Computed values

Within r2SCAN+rVV10, NiCo8 [#139] is found to have an E_f of -0.02 eV atom⁻¹.

Rb2Cs4SbP [#187] was studied in GGA-PBEsol, where its E_f equals -0.29 eV atom⁻¹.